DFT results

According to r2SCAN+rVV10, tetragonal Al2 Ba1 La5 O2 in P4/mmm has a volumetric mass density of 5.82 g/cm3, an energy above the convex hull of competing phases of 54 meV atom⁻¹, an E_coh of 5.07 eV/atom and an electronic density of states at the Fermi level N(EF) of 0.48 per eV per atom.
According to DFT-r2SCAN, orthorhombic Al1 Co1 Ga2 in Cmcm has a vF (rms) of 5.12 10⁵ m/s, an ωp (E ∥ a) of 3.56 eV, an intraband plasma frequency for b-axis polarisation of 3.70 eV and an unscreened plasma frequency along c of 3.49 eV.